Simulation summary

r2SCAN run on hexagonal HfSi2 (hafnium disilicide) [P6_222, no. 180] finished: density ρ = 8.11 g/cm³, energy relative to competing phases = 112 meV atom⁻¹, atomization energy per atom = 5.69 eV/atom, Fermi-level density of states = 0.33 per eV per atom; vs lab value: HfSi2 (Cmcm): density = 8.03 g/cm³ (theoretical density)
r²SCAN+rVV10 run on rock-salt magnesium selenide [Fm-3m, no. 225] finished: density ρ = 4.23 g/cm³, energy relative to competing phases = -720 meV atom⁻¹, atomization energy per atom = 3.73 eV/atom; vs lab value: density = 4.21 g/cm³ (rock salt); MgSe (phase not stated): cohesive energy = 662 kJ/mol (heats of formation)